Compound; Space group; Case; Method; Result
cubic stannic sulfide; Fd-3m; -; GGA-PBEsol; electron effective mass m* 0.40 m₀
monoclinic CoRh2; C2/m; [010] axis strained uniaxially by -1.5%; MACE-MPA-0 (machine-learned potential); "strain-induced change in total energy 3.559 meV atom⁻¹; uniaxial normal stress (compression negative) -5.857 GPa"